Computed values

We ran PET-OMAD-S (machine-learned potential) on Br_{Se} in Cu2HfS2Se (P-1) (1 out of 4) and found that its substitution energy E_sub is 0.6 eV.
We ran MACE-MPA-0 (machine-learned potential) on Zr_{Cu} in 2H-CuAlO2 (P6_3/mmc) (1 out of 8) and found that its substitution energy E_sub is -0.3 eV.
When Sr_{K} in K2CdO2 (Pbcn) (1 out of 16) is calculated with HSE, the substitution energy E_sub is -1.1 eV.
We ran PET-OMat-S (machine-learned potential) on Sb substituting for Se (site 1 of 2) in Mo2VSe2Te4 (P3m1) (1 in 8) (remark: doubtful: it includes the strain energy of another functional's geometry) and found that its substitution energy E_sub is 1.6 eV.
When Ge_{Ga} in Sc2GaAl2N5 (R-3m) (1 out of 4) is calculated with LDA (remark: doubtful: it includes the strain energy of another functional's geometry), the substitution energy E_sub is 1.3 eV.
We ran r²SCAN+SOC on Pt_{Pd} (site 2 of 3) in Y2Pd4GaSn3 (C222) (1 out of 12) (remark: doubtful: it includes the strain energy of another functional's geometry) and found that its substitution energy E_sub is -0.1 eV.
We ran r²SCAN on P substituting for S in Cu3NbS2Te2 (Cmm2) (1 in 8) and found that its substitution energy E_sub is 1.7 eV.
When Re substituting for Sr in cubic SrTiO3 (Pm-3m) (1 in 8) is calculated with HSE (remark: doubtful: the cell's symmetry or starting geometry may have kept it from a lower structure), the substitution energy E_sub is 10.2 eV.
We ran HSE on Sn_{Ge} in CoNi3GeSi3 (R3) (1 out of 4) and found that its substitution energy E_sub is 1.0 eV.
We ran GGA-PBEsol on Li_{Mg} in Mg2C3 (C2/m) (1 out of 24) and found that its substitution energy E_sub is 0.8 eV.
When Sc_{Cu} in stannite Cu2CdSnSe4 (I-42m) (1 out of 10) is calculated with GGA-PBEsol, the substitution energy E_sub is -1.6 eV.
When Fe_{Ni} in Ni2PTe2 (P6_3/mmc) (1 out of 12) is calculated with r²SCAN+rVV10, the substitution energy E_sub is 0.6 eV.
We ran LDA on Hf_{Ta} (site 1 of 2) in 1T'-TaTe2 (1 out of 9) (remark: doubtful: it includes the strain energy of another functional's geometry) and found that its substitution energy E_sub is -0.9 eV.
We ran LDA on Ag_{Mg} in MgY4Ga3 (P4/mmm) (1 out of 4) (remark: doubtful: it includes the strain energy of another functional's geometry) and found that its substitution energy E_sub is -0.6 eV.
When Cu_{Au} in BaCa2Au2 (I4/mmm) (1 out of 10) is calculated with GGA-PBEsol, the substitution energy E_sub is 1.6 eV.
We ran rVV10 on Pd substituting for Ge in hexagonal GeSb4Te7 (P-3m1) (1 in 4) and found that its substitution energy E_sub is 0.3 eV.